{"formula": "SnPd15Te16", "sg": "P-3m1", "xc": "r2SCAN+SOC", "electronic density of states near the Fermi level (within about 0.4 eV) [states/eV per atom]": 0.522}